{"formula": "ordered LiTe0.25S0.75", "sg": "No. 1", "xc": "PBEsol", "mean electron mass [electron masses]": 0.27}
{"formula": "scandium oxide (ScO2)", "sg": "No. 2", "xc": "HSE03", "theoretical band gap [eV]": 0.00}
{"formula": "Cu3AsSe4", "sg": "I-42m", "case": "+1.5% shear strain between [110] and [001]", "xc": "PET-MAD-S 1.6 (machine-learned potential)", "lowest optical phonon at the zone centre (negative if imaginary) [cm⁻¹]": 62.72}
{"formula": "tin lead carbide (Sn2PbC)", "sg": "No. 122", "xc": "r2SCAN", "density [g/cm³]": 7.598, "mean distance to the nearest neighbour [Å]": 2.413, "lattice constant a [Å]": 5.994, "lattice constant c [Å]": 11.11, "mean distance from C to its 4 nearest neighbours [Å]": 2.253}